Computed values

ωB97M-V//r2SCAN+rVV10 run on H-capped germanium (100)-(2×1) surface, one H on each atom of the dimers, PCl3 adsorbed, 1.28 nm² cell (remark: not checked against measurements) finished: molecular adsorption energy, E(surface + molecule) − E(surface) − E(molecule) = -0.42 eV
rev-vdW-DF2//r2SCAN+rVV10 run on bare Mo(110), bis(acetylacetonato)dioxomolybdenum adsorbed on a full inhibitor layer of acetylacetone (enol) (bound by Hacac → C5H7O2* + ½ H2; 3.3 per nm²), 1.54 nm² cell (remark: not checked against measurements) finished: molecular adsorption energy, E(surface + molecule) − E(surface) − E(molecule) = -0.77 eV